Task: estimate the HSE06 result for the (20-1) surface of CuBSeS (Cc) (ending in CuS over B, from the bulk band edges).
Answer: ionisation energy 5.53 eV

Q: What does r2SCAN give for the Zr<sub>4</sub>N<sub>3</sub> (100) surface (I4/mmm) (top layer Zr<sub>4</sub>N<sub>3</sub>, then Zr<sub>4</sub>N<sub>3</sub>)?
A: The work function is 2.70 eV.